Computed values

| compound | symmetry | functional | result |
|---|---|---|---|
| Sc2MgSi2 | P4/mbm | r²SCAN | NN Si–Si separation 2.34 Å; dNN(Mg–Si) 2.74 Å; dNN(Sc–Si) 2.78 Å |
| Mg2Rh3Ga | P-3m1, no. 164 | r²SCAN | reflectance at a wavelength of 450 nm 51 %; reflectance at a wavelength of 550 nm 51 %; reflectance at a wavelength of 633 nm 53 %; reflectance at a wavelength of 650 nm 53 % |
| Sr3Cu9Si2 | Immm, no. 71 | r²SCAN | main component Vzz of the EFG tensor at Si 3.59 ×10²¹ V/m²; ηQ(Si) 0.28 |
| Y4Ag3 | I4/mmm, no. 139 | r²SCAN | ratio of absorption cross-section to particle volume for a small sphere suspended in water at wavelengths of 400 to 700 nm 19 μm²/μm³; ratio of absorption cross-section to particle volume for a small sphere suspended in water at wavelengths of 700 to 1350 nm 7.1 μm²/μm³ |